Simulation summary

crystal	space group	case	theory	result
TaBO4	I41/amd	(101) surface	band alignment in G0W0 (on r²SCAN's bands)	G₀W₀ ionisation potential (IP) 8.51 eV; G0W0 electron affinity of the most stable surface 2.83 eV
Sr2Ag6In	Cmcm	-	r2SCAN	magnetic moment per atom 0.00 μB per atom
RbTiNbO5	Pnma	-	r2SCAN	bulk modulus B 76 GPa
YMg2 Laves phase(10-13)	-	-	r2SCAN	E_surf 1.01 J m-2